{"formula": "C1 Co2 Ge2 La1 Y1", "sg": "Cm, no. 8", "xc": "r2SCAN meta-GGA", "logarithmic derivative of the magnetic moment with respect to volume": 2.65, "bulk modulus [GPa]": 96.8}
{"formula": "Mo3CrGa2C2", "sg": "P3m1", "xc": "r2SCAN meta-GGA", "logarithmic derivative of the magnetic moment with respect to volume": 1.50, "bulk modulus [GPa]": 187}
{"formula": "Ir1 Sc8 Zn2", "sg": "C2/m, no. 12", "xc": "r2SCAN meta-GGA", "logarithmic derivative of the magnetic moment with respect to volume": 1.13, "bulk modulus [GPa]": 75.2}
{"formula": "Bi2 Fe1 O8 Pd3", "sg": "P-1, no. 2", "xc": "r2SCAN+U", "logarithmic derivative of the magnetic moment with respect to volume": -0.14, "bulk modulus [GPa]": 98.5}
{"formula": "Mn3 O8 Sr2 Y1", "sg": "P4/mmm, no. 123", "xc": "r2SCAN+U", "logarithmic derivative of the magnetic moment with respect to volume": 0.29, "bulk modulus [GPa]": 139}
{"formula": "Fe2 Ge2 Th1", "sg": "I4/mmm, no. 139", "xc": "r2SCAN meta-GGA", "logarithmic derivative of the magnetic moment with respect to volume": 0.92, "bulk modulus [GPa]": 119}
{"formula": "Br4 Ga5 La10", "sg": "I4/mcm, no. 140", "xc": "r2SCAN+rVV10", "logarithmic derivative of the magnetic moment with respect to volume": 3.55, "bulk modulus [GPa]": 47.0}
{"formula": "Ni1 O12 Sb3 Sr4", "sg": "Im-3m, no. 229", "xc": "r2SCAN+U", "logarithmic derivative of the magnetic moment with respect to volume": 0.14, "bulk modulus [GPa]": 148}